non-crystalline InGaZnO4, O atom (bonded to 2 In and 2 Ga; to 1 In and 2 Ga without the defect; 3.16 Å from the defect) at interstitial H (charge -1; as a hydroxyl; nearest metals In at 2.4 Å, Zn at 2.5 Å, Ga at 2.6 Å, Zn at 2.9 Å and In at 3.0 Å) | HSE06 on r²SCAN geometries (remark: such values missed their lab check; a learned potential made the glass; the structure isn't a minimum in HSE06; it may ionize in a larger cell; metals trap two of the electrons, and in HSE06 such forms are almost never as stable as charge +1) | electric quadrupole coupling constant C_Q of the O-17 nucleus: -2.54 MHz